Q: What does r²SCAN+rVV10 give for the CdAl2SiP4 (230) surface [Pmn2_1]?
A: The surface energy is 0.9 J/m2.

Q: What does r²SCAN+rVV10 give for Ta3Nb [Fm-3m]?
A: The volume is 18 Å³/atom.

Q: What does r²SCAN+U give for Mo3O8 [P2_1]?
A: The density is 3.76 g/cm³ and the energy above competing phases is 35 meV/atom.

Q: What does r²SCAN give for the LiPt3Cu (0001) surface [P3m1]?
A: The surface energy is 0.8 J/m2.

Task: estimate the r²SCAN result for the magnesium zirconate (11-20) surface [R3c] (against: SiC).
Answer: semilocal ionisation energy 7.45 eV and semilocal electron affinity 2.07 eV

Q: What does r²SCAN+U give for Y5V2O12 [P-1]?
A: The formation energy is -3.5 eV/atom.

Q: What does HSE give for NaSrMoReO8 [I-4]?
A: The magnetic moment is 0.0 μB/atom.

Task: estimate the r²SCAN result for the Ti2Ni4Pd5Zn (113) surface [P4/mmm].
Answer: work function 4.8 eV